a-SiO2 with OH coverage of 4.1 nm⁻², C atom (in C4H11OSi; bonded to 3 H and Si; one of 2 alike) of the adsorbed product of the step O-H* + SiMe3(OEt) → O-SiMe2(OEt)* + CH4, surface coverage 0.69 nm⁻² by r²SCAN+rVV10 (remark: one small patch, and a learned potential made the glass; the surface is metastable, as it has a lower form; the product may have lower forms) -> C-H bond distance 1.09 Å, C-Si bond distance 1.84 Å, height h above the top non-H atom of the adsorbate-free slab 1.7 Å